r2SCAN+rVV10 run on pristine Ru(0001), N atom (bonded to 2 C and Zr, and to Ru of the surface; one of 3 alike) of intact adsorbed ZrCp(NMe2)3, areal coverage of 0.99 per square nanometer finished: r(N-C) = 1.46 Å, r(N-Zr) = 2.20 Å, N–Ru bond length to the surface = 2.20 Å, vertical distance above the highest heavy atom of the adsorbate-free surface = 2.3 Å
HSE06 on r2SCAN geometries run on amorphous In-Zn-O with In:Zn = 1:1, In atom (neighbours O at 2.09, 2.11, 2.18 and 2.53 Å; nearest metal Zn at 3.16 Å; 2.14 Å from the defect) with the most spin in its sphere at an O vacancy (charge +1; the missing O was bonded to 3 In and 1 Zn; nearest metals In at 2.1 Å, In at 2.5 Å, Zn at 2.6 Å, In at 2.9 Å and Zn at 3.4 Å) (remark: not checked against measurements; a learned potential made the glass; it may ionize in a larger cell; this method's Ga and In couplings were 30 to 70% too small in two measured radicals; the isotropic part lacks core polarization; this form is never the stable one in HSE06) finished: isotropic hyperfine parameter a for In-115 = 4307 MHz, weakest principal hyperfine coupling to the indium-115 nucleus = 4227 MHz, second-strongest principal hyperfine coupling to the indium-115 nucleus = 4232 MHz, largest-magnitude principal value of the ¹¹⁵In hyperfine tensor = 4463 MHz
transition-state theory on optB88-vdW//r2SCAN+rVV10 run on clean TiN(100) surface, reaction Ru(tmm)(CO)3 → Ru(tmm)(CO)2* + CO* (Ru(tmm)(CO)3 = tricarbonyl(trimethylenemethane)ruthenium) at a full inhibitor layer of acetylacetone (enol) (bound by Hacac → C5H7O2* + ½ H2; 3.4 per nm²), supercell area 1.78 nm², p_gas = 10 Pa (remark: not checked against measurements; from a constrained structure, not a true saddle; its electronic state is in doubt; the final products' energy is unknown; with estimated vibrations) finished: log10 of the net rate per site in s⁻¹ at 150 °C, for this reaction in the absence of competing ones = -35.8, log10 of the net rate per site in s⁻¹ at 250 °C, for this reaction in the absence of competing ones = -29.4, log10 of the net rate per site in s⁻¹ at 350 °C, for this reaction in the absence of competing ones = -25.0
r2SCAN+rVV10 run on amorphous fluorinated silicon oxide (SiOF) with 7 at.% fluorine (simulation cell Si36F8O68), reaction Si-F + HCl → Si-Cl + HF of one molecule with one Si-F bond, at one 1.58 Å bond picked as typical, with the attacked Si bonded to F at 1.58, O at 1.60, O at 1.60 and O at 1.62 Å, and the leaving F to 1 Si, with the molecule beside it, before it reacts (remark: the glass is a bond-switching model) finished: Si···F separation of the attacked centre and the leaving atom = 1.58 Å, distance between the attacked Si and the Cl of the molecule = 5.16 Å, internuclear distance r from the transferred H to the Cl of the attacking molecule = 1.29 Å, distance between the leaving-group fluorine and the transferring hydrogen = 3.97 Å